When an O vacancy with added 2 F (charge 0; 1.8 Å into the amorphous Al2O3 from the interface; nearest its centre are F at 1.1 Å, F at 1.6 Å and Al at 2.0 Å) in a stack of all-amorphous Al2O3-on-SiO2 stack is calculated with PBEsol on HSE06 geometries (remark: atoms' shifts narrowly missed their lab check; one small model of the interface; includes a wider rearrangement of the stack), the defect-induced initial-state ΔEB(Al 2p) for one atom at a distance of 3.0 Å from the defect center is 0.27 eV, the defect-induced initial-state ΔEB(O 1s) for one atom at a distance of 3.0 Å from the defect center is 0.13 eV, the defect-induced initial-state ΔEB(O 1s) for one atom at a distance of 3.1 Å from the defect center is -1.29 eV, the defect-induced initial-state ΔEB(O 1s) for one atom at a distance of 3.2 Å from the defect center is 0.02 eV, the defect-induced initial-state ΔEB(O 1s) for one atom at a distance of 3.3 Å from the defect center is -0.15 eV and the defect-induced initial-state ΔEB(O 1s) for one atom at a distance of 3.6 Å from the defect center is 0.06 eV.
When an O atom (bonded to 3 Ga; 2.64 Å from the defect) at an O vacancy (charge 0; the missing O was bonded to 2 In and 2 Ga; nearest metals Ga at 1.5 Å, In at 1.8 Å, In at 2.2 Å, Ga at 2.5 Å and Ga at 3.7 Å) in amorphous In-Ga mixed oxide with a molar In-to-Ga ratio of 1:2 is calculated with r²SCAN (remark: not checked against measurements; a learned potential made the glass; with the core hole its sign may differ), the O 1s binding energy shift in the initial-state approximation, relative to the O mean in the pristine film is 0.30 eV and the initial-state ΔBE(O 1s) vs. the same atom without the defect is -0.02 eV.
When CCHCHC adsorbed on the Pt(111) surface is calculated with rev-vdW-DF2 (remark: this method missed its lab check), the ΔEf [CH4(g)/H2(g) reference] is 4.41 eV.
We ran r²SCAN ΔSCF on r²SCAN+rVV10 geometries on a C atom (in C8H20HfN2; bonded to 2 H, N and C; one of 4 alike) of the adsorbed product of the step O-H* + O-Hf(NEt2)3* → (O)2Hf(NEt2)2* + HNEt2 (earlier: Hf(NEt2)4 binds at O-H and loses NEt2 as HNEt2) on amorphous SiO2 with 4.1 OH per nm² (coverage 0.69 per nm²) (remark: not checked against measurements; one small patch, and a learned potential made the glass; the surface is metastable, as it has a lower form; the product may have lower forms) and found that its core-level C 1s binding-energy shift (relative to C bonded to 2 H, N and C in gaseous Hf(NEt2)4, a mean over 8 such atoms) is -0.09 eV, its initial-state part of the C 1s shift (relative to C bonded to 2 H, N and C in gaseous Hf(NEt2)4, a mean over 8 such atoms) is 0.46 eV and its final-state (screening) part of the C 1s shift (relative to C bonded to 2 H, N and C in gaseous Hf(NEt2)4, a mean over 8 such atoms) is -0.55 eV.
When F incorporated on the C sublattice in 3C-CSi (spin-polarized, total moment 0 μB at charge state +3 and 1 μB at charge state +2) is calculated with r²SCAN, the offset ΔQ of the potential energy curve minima for charge states +3 and +2 is 0.52 amu^½ Å and the largest atomic displacement between the +3 and +2 charge states is 0.10 Å.
When Al(CH3)3 on Al-terminated Ni2Al3(10-11) is calculated with optB88-vdW//rev-vdW-DF2 (remark: the same calculation in rev-vdW-DF2 missed its lab check on binding energies; some starts fell apart, so it may be short-lived), the harmonic free energy of adsorption at 10 Pa and 200 °C is 0.17 eV, the harmonic free energy of adsorption at 10 Pa and 300 °C is 0.44 eV and the harmonic free energy of adsorption at 10 Pa and 400 °C is 0.70 eV.
When gaseous PH(NMe2) (name: (dimethylamido)hydridophosphorus) is calculated with binary-encounter-Bethe (BEB) theory on G0W0 levels//ωB97X-D3(BJ) (remark: not checked against measurements), the total electron impact ionisation cross-section at 50 eV is 12.3 Å², the total electron impact ionisation cross-section at 70 eV is 12.8 Å², the total electron impact ionisation cross-section at 100 eV is 12.2 Å², the total electron impact ionisation cross-section at 200 eV is 9.41 Å², the total electron impact ionisation cross-section at 500 eV is 5.41 Å² and the total electron impact ionisation cross-section at 1000 eV is 3.25 Å².
We ran r²SCAN+rVV10//rev-vdW-DF2 on the reaction Al(CH3)3* → Al(CH3)2* + CH3* on Al-terminated RuAl(100) precovered with 3.1 (Cp) per nm² (in-plane cell area 1.61 nm²) (remark: the same calculation in rev-vdW-DF2 missed its lab check on clean surfaces' barriers; the barrier may be far too high, as the path may not begin at the reactant's lowest pose) and found that its energy barrier for the surface reaction from the adsorbed initial state is 1.73 eV and its Ea,app (from the gas-phase reactant) is 0.99 eV.
When H transfer from adsorbed N2H4 to the surface, leaving adsorbed NH2NH, on Ru(0001) already bearing 1.9 MeCp ligands per square nanometer (in-plane cell area 1.59 nm²) is calculated with harmonic transition-state theory on RPBE//rev-vdW-DF2 (remark: any barrier to entering the layer is left out), the log10 of the reactive sticking coefficient at 300 °C, neglecting site blocking by the layer is -7.2.
We ran LAK on r²SCAN geometries on Cd-doped Si (Fd-3m, 3.9×10²⁰ cm⁻³, 0.781 at.% substitutional Cd) (non-SOC calculation, ordered array of neutral impurities, host at its undoped r2SCAN lattice constants) (remark: not checked against measurements; its carriers are neither clearly free nor bound; the valence band edge is ill-defined) and found that its energy shift on doping of the lowest component of the split valence band maximum in the majority-spin channel is -0.260 eV, its spectral weight (SW) of the lowest-energy majority-spin level arising from VBM splitting is 39 %, its dopant-induced shift ΔE of the second-lowest sublevel of the majority-spin valence-band edge is 0.242 eV and its majority-spin spectral weight of the second-lowest level of the split valence band edge is 59 %.
When an O vacancy complexed with a Hf vacancy in monoclinic HfO2 (P21/c) (3-fold Hf-coordinated O site, mean distance 2.08 Å, total magnetic moment 1 μB for q = +1 and 0 μB for q = 0) is calculated with DD-r²SCAN (remark: the host also self-traps holes; such values missed their lab check), the vertical emission energy for radiative hole capture at charge state 0 is 0.23 eV and the vertical absorption energy for exciting a valence band electron to the defect at charge +1 is 3.53 eV.
When N migration by the interstitial mechanism in Ta (Im-3m) is calculated with RPBE on rescaled r²SCAN geometries (remark: the same calculation in r2SCAN missed its lab check on diffusivities), the 3D migration energy barrier Em without zero-point correction is 1.36 eV and the migration energy Em for three-dimensional diffusion including r2SCAN ZPE is 1.33 eV.